First-principles data

reaction AlH3(N(CH3)3)* → AlH2(N(CH3)3)* + H* on Al-terminated Al3Ti(110) precovered with 6.4 I per nm², slab cell with a surface area of 1.4 nm²
functional: rev-vdW-DF2
remark: this method missed its lab check on clean surfaces' barriers; the layer has a lower arrangement that the search missed; it binds differently on the clean surface
E_TS(covered) − E_TS(clean), both relative to the gas phase: 0.33 eV

reaction Ru(CH2CHCH2)2(cod)* + O* → Ru(CH2CHCH2)(CH2CCH2)(cod)* + OH* on Ru(0001) precovered with 7.5 O per nm², 1.59 nm² cell, cod: 1,5-cyclooctadiene
functional: RPBE//rev-vdW-DF2
remark: the clean surface's cell may differ in width
E_TS(covered) − E_TS(clean), both relative to the gas phase: 0.74 eV

reaction AlH(CH3)2* → AlH(CH3)* + CH3* on the Al/Rh termination of RhAl(110) precovered by CH2CHCH2 at 3.0 per nm², slab cell with a surface area of 1.01 nm²
functional: r2SCAN+rVV10//rev-vdW-DF2
remark: the same calculation in rev-vdW-DF2 missed its lab check on clean surfaces' barriers; the saddle has no imaginary mode on a rigid slab; the clean surface's value is doubtful
E_TS(covered) − E_TS(clean), both relative to the gas phase: 0.78 eV

reaction MoH2Cp2* → MoHCp2* + H* on Si-terminated tetragonal MoSi2(112) precovered with 6.1 Cl per nm², slab cell with a surface area of 1.65 nm²
functional: optB88-vdW//rev-vdW-DF2
remark: the same calculation in rev-vdW-DF2 missed its lab check on clean surfaces' barriers; the surface itself rearranges; the layer rearranges into a higher form than its reference, and a lower one may exist; the search may have missed a lower arrangement of the layer; may include a further rebuilding of the surface; getting through the layer probably has a higher barrier; it binds differently on the clean surface
E_TS(covered) − E_TS(clean), both relative to the gas phase: 0.43 eV

adsorbed Si2H6 reacting with adsorbed Cl to give adsorbed SiH3SiH2 plus adsorbed HCl on the Si-terminated (110) surface of Mo3Si precovered with 8.9 Cl per nm², slab cell with a surface area of 1.35 nm²
functional: RPBE//rev-vdW-DF2
remark: the barrier may be too high, as the path starts above the reactants' lowest state; the surface itself rearranges; the layer rearranges into a higher form than its reference, and a lower one may exist; the clean surface was searched harder than the layer; it binds differently on the clean surface
E_TS(covered) − E_TS(clean), both relative to the gas phase: 4.62 eV

reaction Ni(iPr-dad)2* → Ni(iPr-dad)* + iPr-dad* on Ni/Si-terminated NiSi(111) precovered with 0.6 iPr-dad per nm², 1.54 nm² cell, iPr-dad: 1,4-diisopropyl-1,4-diazabutadiene
functional: RPBE//rev-vdW-DF2
remark: the layer rearranges into a higher form than its reference, and a lower one may exist; the clean surface's value is doubtful; DFT didn't follow the whole path; it binds differently on the clean surface
E_TS(covered) − E_TS(clean), both relative to the gas phase: 1.55 eV

SiH3CH3* ⟶ CH3* + SiH3* on Co/Si-terminated CoSi(100) with an iPr-amd areal density of 1.3 per nm², 1.56 nm² cell, iPr-amd: N,N'-diisopropylacetamidinate
functional: r2SCAN+rVV10//rev-vdW-DF2
remark: the same calculation in rev-vdW-DF2 missed its lab check on clean surfaces' barriers; the barrier may be too high, as the path starts above the reactants' lowest state; the clean surface was searched harder than the layer; the slab's lower magnetic state isn't used; the clean surface's cell may differ in width; the clean surface's value is doubtful
E_TS(covered) − E_TS(clean), both relative to the gas phase: 0.14 eV

reaction N2H4* → 2 NH2* on Ir(111) precovered with 2.5 Me-amd per nm², 1.61 nm² cell, Me-amd: N,N'-dimethylacetamidinate
functional: rev-vdW-DF2
remark: this method missed its lab check on clean surfaces' barriers; the clean surface's cell may differ in width
E_TS(covered) − E_TS(clean), both relative to the gas phase: 0.59 eV

fluorine-assisted activation HI* + F* → HF* + I* on Mo(110) precovered with 10.7 F per nm², slab cell with a surface area of 1.12 nm²
functional: r2SCAN+rVV10//rev-vdW-DF2
remark: the same calculation in rev-vdW-DF2 missed its lab check on clean surfaces' barriers; the layer has a lower arrangement that the search missed
E_TS(covered) − E_TS(clean), both relative to the gas phase: 0.69 eV

the reaction SiHCl3* → SiHCl2* + Cl* on Ru/Si-terminated CsCl-type RuSi(110) precovered with 12.3 O per nm², 0.97 nm² cell
functional: optB88-vdW//rev-vdW-DF2
remark: the same calculation in rev-vdW-DF2 missed its lab check on clean surfaces' barriers; the layer has a lower arrangement that the search missed; the barrier may be too high, as the path starts above the reactants' lowest state; the surface itself rearranges; counts from the reactant's rearranged layer; the top may be too high, as its layer is in a higher form than the reactant's; the search may have missed a lower arrangement of the layer; may include a further rebuilding of the surface; the clean surface's value is doubtful; it binds differently on the clean surface
E_TS(covered) − E_TS(clean), both relative to the gas phase: 2.21 eV

Si2H6* → SiH3SiH2* + H* on Cl-precovered, Si-terminated tetragonal WSi2(112) (8.0 Cl/nm²), slab cell with a surface area of 1.24 nm²
functional: r2SCAN+rVV10//rev-vdW-DF2
remark: the same calculation in rev-vdW-DF2 missed its lab check on clean surfaces' barriers; the layer has a lower arrangement that the search missed; the saddle has no imaginary mode on a rigid slab; the surface itself rearranges; may include a further rebuilding of the surface; it binds differently on the clean surface
E_TS(covered) − E_TS(clean), both relative to the gas phase: 0.26 eV

SiH2Cl2* dissociation to SiH2Cl* + Cl* on the (100) face of Ni-terminated δ-Ni2Si, axes chosen so that b < a < c, carrying 13.4 Si per nm², slab cell with a surface area of 1.05 nm²
functional: optB88-vdW//rev-vdW-DF2
remark: the same calculation in rev-vdW-DF2 missed its lab check on clean surfaces' barriers; the surface itself rearranges; it binds differently on the clean surface
E_TS(covered) − E_TS(clean), both relative to the gas phase: 1.06 eV

Si2Cl6* → SiCl2SiCl3* + Cl* elementary reaction on Si-terminated PtSi ((011) facet, axes b < a < c) with an Si precoverage of 15.8 per nm², slab cell with a surface area of 1.58 nm²
functional: RPBE//rev-vdW-DF2
remark: the search may have missed a lower arrangement of the layer; DFT didn't follow the whole path; it binds differently on the clean surface
E_TS(covered) − E_TS(clean), both relative to the gas phase: 0.09 eV

reaction Al(CH3)2Cl* → Al(CH3)Cl* + CH3* on Al-terminated γ-TiAl(110) precovered with 8.8 CH3 per nm², slab cell with a surface area of 1.37 nm²
functional: optB88-vdW//rev-vdW-DF2
remark: the same calculation in rev-vdW-DF2 missed its lab check on clean surfaces' barriers; the layer has a lower arrangement that the search missed; the barrier may be too high, as the path starts above the reactants' lowest state; the saddle has no imaginary mode on a rigid slab; the surface itself rearranges; counts from the reactant's rearranged layer; the top may be too high, as its layer is in a higher form than the reactant's; the search may have missed a lower arrangement of the layer; may include a further rebuilding of the surface; the layer is metastable; DFT didn't follow the whole path; it binds differently on the clean surface
E_TS(covered) − E_TS(clean), both relative to the gas phase: 1.39 eV

reaction Rh(MeCp)(chd)* → Rh(cyclo[C(CH2)CHCHCHCH])(chd)* + H* on Rh(211) precovered with 7.9 O per nm², 1.78 nm² cell, chd: 1,3-cyclohexadiene
functional: optB88-vdW//rev-vdW-DF2
remark: the same calculation in rev-vdW-DF2 missed its lab check on clean surfaces' barriers; the layer rearranges into a higher form than its reference, and a lower one may exist; it binds differently on the clean surface
E_TS(covered) − E_TS(clean), both relative to the gas phase: 1.80 eV

TaF(ads) → Ta(ads) + F(ads) on Al3Ta(110) (Al termination) with 8.6 F nm⁻² preadsorbed, slab cell with a surface area of 1.4 nm²
functional: optB88-vdW//rev-vdW-DF2
remark: the same calculation in rev-vdW-DF2 missed its lab check on clean surfaces' barriers; the barrier may be too high, as the path starts above the reactants' lowest state; the saddle has no imaginary mode on a rigid slab; the surface itself rearranges; the layer rearranges into a higher form than its reference, and a lower one may exist
E_TS(covered) − E_TS(clean), both relative to the gas phase: 1.49 eV